formula	space group	method	mean atomic volume [Å³ per atom]
Mg2ZnTe3	Cc	HSE06	32.1